We ran DFT-PBEsol on InAl5As4Bi2 (space group P3m1) (remark: without LO-TO splitting) and found that its highest optical phonon frequency at Γ is 343 cm^-1.